Simulation summary

crystal & symmetry & method & result \\
\hline
HfTiIn$_2$ & #123 & DFT (r2SCAN) & Hf 5d orbital occupancy per atom 3.1; Hf 5d-band center vs. E$_F$ (occupied states) -1.88 eV; Ti 3d orbital occupancy per atom 2.9; Ti 3d-band center vs. E$_F$ (occupied states) -1.44 eV; In 5s orbital occupancy per atom 1.0; In 5s-band center vs. E$_F$ (occupied states) -6.40 eV \\
BiRu$_2$O$_6$ & #162 & DFT (r2SCAN) & hole effective mass in the ab plane 9.4 m_e; m*$_h$,∥c 18 m_e \\
CaLa$_2$Sn$_9$ & #123 & DFT (r2SCAN) & Ca 3d contribution to N(E$_F$) in states per eV per Ca atom 0.26; La 5d contribution to N(E$_F$) in states per eV per La atom 0.46; La 4f contribution to N(E$_F$) in states per eV per La atom 0.23; Sn 5s contribution to N(E$_F$) in states per eV per Sn atom 0.081; Sn 5p contribution to N(E$_F$) in states per eV per Sn atom 0.44 \\
Rb$_5$Pu$_2$O$_8$(O$_2$)$_2$ & #2 & DFT (r2SCAN) & magnetization M 0.05 Bohr magnetons per atom \\
SrCaPd$_2$ & #123 & DFT (r2SCAN) & volume-normalised absorption cross-section of a small spherical particle in water over 400–700 nm 34 μm²/μm³; volume-normalised absorption cross-section of a small spherical particle in water over 700–1350 nm 4.7 μm²/μm³ \\
CaY2ZrAs4 & P2/m & DFT (r2SCAN) & modulus of the zirconium nuclear quadrupole coupling e²Qq/h 13.5 MHz; highest Zr NQR frequency 4.00 MHz \\
AcBrCl2 & Pm & r2SCAN+rVV10 & calculated minimum direct band gap with spin-orbit coupling 4.96 eV \\
Tl$_4$Nd$_3$TmS$_8$ & #166 & r2SCAN+rVV10 & average Tl Bader charge 0.61 e; average Nd Bader charge 1.94 e; average Tm Bader charge 1.98 e; average S Bader charge -1.28 e \\